Calculated properties

V2Ti4C3N3 (space group P3m1) by DFT-PBEsol => single-crystal elastic constant C33 711.3 GPa, single-crystal elastic constant C44 59.96 GPa, Poisson's ratio (Voigt–Reuss–Hill average) 0.306, longitudinal sound speed in the polycrystalline material 8.958 km s⁻¹, transverse wave speed cT in a polycrystalline solid 4.736 km s⁻¹, elastic Debye temperature θD 743.4 K
Ba₂CoNaN (barium cobalt sodium nitride) (space group #123) by DFT-PBEsol => single-crystal elastic constant C33 205.4 GPa, single-crystal elastic constant C44 18.85 GPa, Poisson's ratio (Voigt–Reuss–Hill average) 0.273, longitudinal sound speed in the polycrystalline material 3.971 km s⁻¹, transverse wave speed cT in a polycrystalline solid 2.220 km s⁻¹, elastic Debye temperature θD 254.5 K